Calculated properties

| Formula | Space group | Case | lab value | Method | Result |
|---|---|---|---|---|---|
| Al₂Cu | C2/m | - | Al2Cu (I4/mcm): density = 4.35 g/cm³ | PBE | length of lattice vector a 14.17 Å; unit-cell parameter b 2.785 Å; c-axis lattice parameter 4.652 Å; density 4.439 g/cm^3; average nearest-neighbor distance 2.644 Å; conventional unit cell angle β 106.8 degrees |
| ISSb | P2₁/m | - | ISSb (phase not stated): density = 5250 kg/m³ (273 K) | PBEsol | length of lattice vector a 9.400 Å; unit-cell parameter b 4.045 Å; c-axis lattice parameter 10.16 Å; density 4.828 g/cm^3; average nearest-neighbor distance 2.709 Å; conventional unit cell angle β 90.46 degrees |
| ordered AgAsS₁.₅Te₁.₅ | Cm | - | - | PBEsol | length of lattice vector a 11.59 Å; unit-cell parameter b 7.558 Å; c-axis lattice parameter 6.443 Å; density 5.718 g/cm^3; average nearest-neighbor distance 2.419 Å; conventional unit cell angle β 119.6 degrees |
| AlRu | R-3m | - | AlRu (CsCl type (B2), Pm-3m): density = 7.87 g/cm³ (theoretical density) | PBEsol | length of lattice vector a 4.210 Å; c-axis lattice parameter 5.153 Å; density 8.066 g/cm^3; average nearest-neighbor distance 2.576 Å; mean nearest-neighbour (NN) distance of aluminum for a coordination number of 8 2.577 Å |
| BrCdS₂Sb | C2/m | Se substitutional on Br, 16.7% Se substitution | - | r2SCAN | length of lattice vector a 13.03 Å; unit-cell parameter b 3.921 Å; c-axis lattice parameter 9.892 Å; mean distance between the dopant and its 2 nearest neighbours 2.652 Å; relative change in volume per atom -0.025 % |
| AlGaInP₃ | P3m1 | Mg substitutional on In, +1% biaxial strain in the (0001) plane (indexed on the ordered cell), 1 in 4 | - | PBEsol | length of lattice vector a 3.995 Å; c-axis lattice parameter 9.672 Å; mean distance between the dopant and its 4 nearest neighbours 2.490 Å; relative change in volume per atom 0.242 % |
| AlAs₂Ga₂P | Pm | Te substitutional on P (next to 2 Al and 2 Ga), 1 out of 4 | - | PBEsol | length of lattice vector a 6.965 Å; unit-cell parameter b 4.013 Å; c-axis lattice parameter 9.757 Å; mean distance between the dopant and its 4 nearest neighbours 2.698 Å; relative change in volume per atom 3.749 % |
| CdS | Imm2 | In substitutional on Cd, -1% biaxial strain in the (110) plane, 1/16 doping | - | PBEsol | length of lattice vector a 4.083 Å; unit-cell parameter b 4.178 Å; c-axis lattice parameter 5.775 Å; mean distance between the dopant and its 4 nearest neighbours 2.509 Å; relative change in volume per atom 0.800 % |